DFT results

crystal; space group; system; functional; remark; result
monoclinic hafnium dioxide; -; V_{Hf}–Zr_{Hf} complex; hybrid DFT (HSE06); the host may rearrange around Zr_Hf–v_Hf(0); total magnetisation (charge state 0) 0 μ_B
α-Al2O3; R-3c; Zn on Al's site next to a vacancy of O; hybrid DFT (HSE06); -; "total magnetisation (charge state +2) 1 μ_B; total magnetisation (charge state +1) 0 μ_B; total magnetisation (charge state 0) 1 μ_B; total magnetisation (charge state -1) 0 μ_B"
4H-carborundum; -; Ge_{Si}–B_{Si} complex; hybrid DFT (HSE06); -; "total magnetisation (charge state 0) 1 μ_B; total magnetisation (charge state -1) 0 μ_B"